With DFT (r2SCAN), we obtain for As2MnTi [P-3m1] a largest site-resolved magnetic moment of 3.78 Bohr magnetons, a Js of 0.70 T, an absolute DOS spin polarization at EF of 1 % and a FM stabilisation energy against the most favourable competing order of 42 meV per magnetic atom.

Calculations on Cd7Cs8F48In8Re [Cm] with DFT (r2SCAN) (remark: the magnetic order is undecided) yield a largest site-resolved magnetic moment of 1.03 Bohr magnetons, a Js of 0.02 T, an absolute DOS spin polarization at EF of 0.00 % and a FM stabilisation energy against the most favourable competing order of 0.0 meV per magnetic atom.